First-principles data

PtS2Cl2 (C2/m), uniaxial [010] strain of +0.8% / HSE06+D3 / longest S bond length in the first coordination shell 2.063 Å / average transverse strain -0.214 %
CaMg2CdO4 (Cmmm), (001) in-plane biaxial strain of +3% / DFT-r2SCAN / atomic volume 12.2 Å³/atom
Mo2ZrCN2 (P3m1) / OFR2 / density of states within about 0.2 eV of the Fermi energy 0.505 states/eV per atom
Ca2OSe (I-42d) / DFT-r2SCAN / theoretical density 3.335 g/cc / average nearest-neighbor distance 2.410 Å / lattice constant a 6.632 Å / length of lattice vector c 7.931 Å / avg. NN distance at the Ca site (2 neighbors) 2.244 Å
Pb2TeBr2 (C2/m) / rVV10 / atomic volume 35.6 Å³/atom
NiGaP (F-43m) / DFT-r2SCAN / ΔEf -0.32 eV atom⁻¹
Ga2AlAs3 (I-4m2) / PET-OMAD-S (machine-learned potential) / orientation-averaged phonon thermal conductivity at 300 K 25.83 W m⁻¹ K⁻¹ / lattice contribution to the thermal conductivity normal to the c axis at 300 K 27.86 W m⁻¹ K⁻¹ / lattice thermal conductivity (κxx + κyy + κzz)/3 at 300 K with one isotope per element 26.15 W m⁻¹ K⁻¹
ordered Al0.5Sc0.25Ga0.25N (R3m) / DFT (LDA) / atomic volume 9.1 Å³/atom
Cu3AgIn (Cm), external pressure of 20 GPa / vdW-DF3-opt1 / atomic volume 12.8 Å³/atom
Cd2HgS2Te (Imm2), (010) in-plane biaxial strain of +3% / DFT (LDA) / atomic volume 28.1 Å³/atom
HgGeCl6 (R-3) / RS-DDH / calculated direct band gap 2.943 eV
Ti2Si (P-62m) / PET-OMat-S (machine-learned potential) / ΔEf -0.67 eV atom⁻¹
InSe (C2/m) / rVV10 / atomic volume 30.2 Å³/atom
Cd3TiRh4 (P4/mmm) / DFT-HSE06 / lowest zone-centre optic mode frequency (negative when imaginary) 68.50 1/cm
ordered AlSb0.75P0.25 (P-43m) / r2SCAN+rVV10 / atomic volume 26.8 Å³/atom
Fe5SiAs (P4/mmm), -2% biaxial strain in the (001) plane / DFT-PBEsol / density of states within about 0.2 eV of the Fermi energy 1.076 states/eV per atom / spin polarization around the Fermi energy -69.25 % / maximum spin magnetic moment on a single atom 2.143 μB / ΔE vs. the undeformed cell 1.713 meV atom⁻¹ / average of the two in-plane principal stresses (tension taken as positive) -0.881 GPa